Calculated properties

* defect complex of an oxygen vacancy and an added fluorine atom near the a-HfO$_2$/a-In$_2$O$_3$ heterointerface, 1.3 Å into the amorphous In2O3 from interface 1: DFT (r2SCAN) (remark: one site in one model; shallow levels aren't counted) stable defect charge from VBM to CBM of amorphous In$_2$O$_3$ 1 e